First-principles data

| Crystal | Symmetry | Case | Method | Remark | Result |
|---|---|---|---|---|---|
| OH-covered β-Ga2O3(010) with 5.8 terminal OH nm⁻² and 5.8 bridging OH nm⁻² | - | band of the O-H stretch of OH bonded to Ga (4 modes per cell), slab model with a cell area of 1.4 nm² | r2SCAN+rVV10 | such values missed their lab check in r2SCAN+rVV10; noisy force constants | harmonic wavenumber (intensity-weighted mean) 3800 cm-1; anharmonic wavenumber (Morse estimate) 3612 cm-1; harmonic wavenumber with D in place of H 2766 cm-1 |
| bare CoSi2(111), ending in a Si-Co-Si trilayer | - | C atom (bonded to H and 2 C; one of 2 alike) of intact adsorbed pyrrole, coverage 0.91 per nm² | RPBE ΔSCF on r2SCAN+rVV10 geometries | not checked against measurements | core-level C 1s binding-energy shift (relative to C bonded to H and 2 C in gaseous pyrrole, after adding the adsorbate-free surface's work function) -0.34 eV |
| AlSb (aluminum antimonide) | - | Mo replacing Al | DD-RSH-CAM | - | zero phonon line (hole capture at charge -1) 1.08 eV; relaxation energy (hole capture at charge -1) 0.16 eV; mean phonon energy (hole capture at charge -1) 28 meV; lower bound on the Huang Rhys factor (hole capture at charge -1) 5.8; classical barrier to nonradiative capture (hole capture at charge -1) 1.31 eV; emission peak if radiative (hole capture at charge -1) 0.92 eV |
| defect complex V_O + 2 H near the heterointerface of an amorphous Al2O3 film on amorphous InGaZn4O7 | - | distance from interface 1 into the amorphous Al2O3: 0.7 Å | HISS | one site in one model; the passivant doesn't stay bonded at the defect; includes a wider rearrangement of the stack; the same calculation in HSE06 missed its lab check | transition level above valence band of amorphous InGaZn4O7 (+4/+2) 3.24 eV |
| HfSiO4 | I41/amd | N on O's site, charge -1, Cs symmetry, atom: the defect's N, with 1 Si and 2 Hf as neighbours | r²SCAN | - | on-site force constant (stiffest axis, with all other atoms held) 52.9 eV/Å²; on-site force constant (middle axis, with all other atoms held) 18.4 eV/Å²; on-site force constant (softest axis, with all other atoms held) 6.66 eV/Å² |
| gaseous ZrF3Cl | - | name: chlorotrifluorozirconium | r2SCAN-D4//ωB97X-D3(BJ) | - | vertical ionization energy 12.36 eV |
| RuAl (ruthenium aluminide) | Pm-3m | stretched along [100] with all other stress components relaxed to a constant 2 GPa hydrostatic tension, stress and strain in excess of their hydrostatic values | r²SCAN | - | transverse strain (perpendicular to the load and to [010], at 15% tensile strain) -3.9 %; transverse strain (perpendicular to the load and to [010], at 16.4% tensile strain) -4.3 %; transverse strain (perpendicular to the load and to [010], at 17.5% tensile strain) -4.7 %; transverse strain (perpendicular to the load and to [010], at 18.1% tensile strain) -4.9 %; transverse strain (perpendicular to the load and to [010], at 18.8% tensile strain) -5.2 %; transverse strain (perpendicular to the load and to [010], at 20% tensile strain) -5.7 % |
| amorphous InGaZnO4 (cooled at 3 K/ps) | - | O atom (bonded to 1 In, 1 Ga and 2 Zn; 3.25 Å from the defect) at an O vacancy (charge +2; the missing O was bonded to 2 In, 1 Ga and 1 Zn; nearest metals In at 2.3 Å, Zn at 2.4 Å, In at 2.4 Å, Ga at 2.7 Å and Zn at 3.2 Å) | HSE06 on r2SCAN geometries | such values missed their lab check; a learned potential made the glass | quadrupole coupling C_Q of ¹⁷O 1.31 MHz |
| cubic indium oxide | - | pair made of F replacing O and the In vacancy, charge -1, spin 1/2, on the In site with 6 O at a mean 2.19 Å, about C1 symmetry, nucleus: In with 6 O at 2.05 to 2.28 Å, 2.28 Å from the atom with the most spin | PBEsol on HSE06 geometries | this charge is never the stable one; the sign means little, as η is near 1 | quadrupole coupling eQVzz/h of ¹¹⁵In -175 MHz |
| amorphous In-Ga-Zn-O (In:Ga:Zn = 10:1:1) | - | O atom (bonded to 3 In and 1 Ga; 2.75 Å from the defect) at an O vacancy holding two H (charge +2; as one H on metal and a hydroxyl; the missing O was bonded to 2 In, 1 Ga and 1 Zn; nearest metals In at 2.1 Å, Zn at 2.2 Å, In at 2.2 Å, Ga at 2.4 Å and Ga at 3.7 Å) | LAK on r2SCAN geometries | such values missed their lab check; a learned potential made the glass; the sign means little, as η is near 1 | quadrupole coupling C_Q of ¹⁷O -2.62 MHz |
| reaction Mo(PhEt)2* → Mo(cyclo[C(CHCH3)CHCHCHCHCH])(PhEt)* + H* on Mo(110) precovered with 4.6 H per nm² | - | 1.75 nm² cell, PhEt: ethylbenzene | r2SCAN+rVV10//rev-vdW-DF2 | the same calculation in rev-vdW-DF2 missed its lab check on clean surfaces' barriers | activation barrier from the adsorbed reactant 0.23 eV; energy of the transition state less that on the clean surface, both relative to the gas 0.10 eV |
| CH3Cl/Al3Ti(110) (Al-terminated) | - | - | optB88-vdW//rev-vdW-DF2 | the same calculation in rev-vdW-DF2 missed its lab check on binding energies | harmonic free energy of adsorption at 10 Pa (200 °C) 0.67 eV; harmonic free energy of adsorption at 10 Pa (300 °C) 0.87 eV; harmonic free energy of adsorption at 10 Pa (400 °C) 1.07 eV |
| gas-phase fragmentation reaction [Fe(C2H4)(CO)4]⁺ → [C2H4]⁺ + Fe(CO)4 | - | - | ωB97M-V//ωB97X-D3(BJ) | not checked against measurements; the double hybrid and the other functionals disagree; a ground state's spin is unsure | dissociation energy at 0 K 4.22 eV |
| amorphous In-Zn oxide (In:Zn = 2:1) | - | In atom (bonded to 5 O; 3.33 Å from the defect) at an O vacancy holding one H (charge -1; as H on metal; the missing O was bonded to 3 In; nearest metals In at 2.0 Å, In at 2.0 Å, In at 2.2 Å, In at 3.3 Å and In at 3.8 Å) | LAK on r2SCAN geometries | such values missed their lab check, which had only other elements; a learned potential made the glass; the structure isn't a minimum in HSE06; it may ionize in a larger cell; metals trap two of the electrons, and in HSE06 such forms are almost never as stable as charge +1; includes a lasting rearrangement of the glass | quadrupole coupling C_Q of ¹¹⁵In -129 MHz |
| Ru(0001) with adsorbed cyclo-CH2CH2CH2CH2CH2CH2 | - | - | rev-vdW-DF2 | - | zero-point energy change on adsorption -0.09 eV; net Bader charge on the adsorbate 0.04 e; work function change on adsorption (one adsorbate per 1.02 nm²) -0.94 eV; highest harmonic wavenumber of the adsorbate 2973 cm-1 |
| amorphous In-Ga-Zn oxide (In:Ga:Zn = 1:1:4) | - | Ga atom (bonded to 4 O; to 5 O without the defect; 2.01 Å from the defect) at an O vacancy (charge 0; the missing O was bonded to 1 In, 1 Ga and 1 Zn; nearest metals In at 1.9 Å, Zn at 2.0 Å, Ga at 2.0 Å, Zn at 3.2 Å and Zn at 3.3 Å) | r²SCAN | such values missed their lab check; a learned potential made the glass; it may ionize in a larger cell | quadrupole coupling C_Q of ⁷¹Ga -12.0 MHz; field-gradient asymmetry η 0.28 |
| t-Hf0.5Zr0.5O2:Nd (P42/nmc) with 18.8% Nd on the cation sublattice and 4.69% charge-compensating V_O on the O sublattice | - | stress-free, Hf13Zr13Nd6O61 SQS supercell, one configuration | r2SCAN+rVV10 | the tetragonal cell is distorted, and is tetragonal only on average; nearer to cubic than to tetragonal | effective coordination number of Nd 7.4; mean bond length of Nd 2.406 Å; effective coordination number of Hf 6.6; mean bond length of Hf 2.131 Å; effective coordination number of Zr 6.6; mean bond length of Zr 2.154 Å |
| (22-41)[1-100] STGB in hcp Ti | - | - | r2SCAN + Landauer transport | this method missed its lab check | specific resistance of one spin channel alone (spin up) 2.24 fΩ m²; specific resistance of one spin channel alone (spin down) 2.95 fΩ m² |
| Pt7Cu | Fm-3m | r2SCAN structure | r2SCAN + spin-orbit coupling + Boltzmann transport with a constant mean free path | the same calculation in r2SCAN missed its lab check; the mean Hall coefficient's sign depends on the scattering that is assumed | apparent carrier density from the size of the mean Hall coefficient at 295 K 97.6 ×10²² cm⁻³; Hall mobility at 295 K per nm of mean free path 0.108 cm²/(V s) |
| (0001) face of low quartz (α-SiO2), terminated by geminal silanols at 9.7 per nm² | - | O atom (bonded to Mo) of intact adsorbed MoOCl4, adsorbate coverage of 0.70 per nm² | HSE06 ΔSCF on r2SCAN+rVV10 geometries | not checked against measurements; less sure, as electrons probably drifted into a level that the hole pulls down | core-level O 1s binding-energy shift (relative to O bonded to Mo in gaseous MoOCl4) -0.94 eV |
| aqueous-phase [InF3(OH)(H2O)2]− | - | geometry: octahedral, multiplicity: 1 | B3LYP-D4/C-PCM with no outer waters | - | bond length from In to F 2.083 Å; bond length from In to hydroxide 2.094 Å; bond length from In to water 2.352 Å |
| amorphous In-Ga-Zn-O (In:Ga:Zn = 1:3:6) | - | Zn atom (neighbours O at 1.94, 1.96 and 2.05 Å; nearest metal Zn at 2.81 Å; 1.9 Å from the defect) with the most spin in its sphere at an O vacancy holding one H (charge 0; as H on metal; the missing O was bonded to 1 In, 1 Ga and 2 Zn; nearest metals Zn at 1.7 Å, Zn at 1.9 Å, Ga at 2.2 Å, In at 2.3 Å and Zn at 2.8 Å) | HSE06 on r2SCAN geometries | not checked against measurements; a learned potential made the glass; it may ionize in a larger cell; the isotropic part lacks core polarization; this form is never the stable one in HSE06 | isotropic ⁶⁷Zn hyperfine coupling 369 MHz; principal ⁶⁷Zn hyperfine value (smallest in size) 359 MHz; principal ⁶⁷Zn hyperfine value (middle in size) 361 MHz; principal ⁶⁷Zn hyperfine value (largest in size) 388 MHz |
| incorporated water (one molecule, as H2O or two hydroxyls) in amorphous In-Ga-Zn-O with [In]:[Ga]:[Zn] = 1:2:1 | - | at a site beside a void where it rests at charge 0 as two hydroxyls, with O bonded to Ga at 1.83 Å, In at 2.09 Å, and O bonded to In at 2.13 Å, In at 2.28 Å | HISS | a learned potential made the glass; not checked against measurements, and a related check on crystals missed; one site in one model | energy as two hydroxyls less that as the whole molecule -0.50 eV |
| gaseous tetrakis(dimethylamido)molybdenum (Mo(NMe2)4) | - | N atom (bonded to 2 C and Mo; one of 4 alike), gas phase, single molecule | PBEsol ΔSCF on r2SCAN+rVV10 geometries | its lab check passed, but lacked some of these elements | core-level N 1s binding energy (from the vacuum level, calibrated to one measured line) 403.26 eV; core-level N 1s binding-energy shift (relative to N bonded to 3 H in gaseous NH3) -2.26 eV |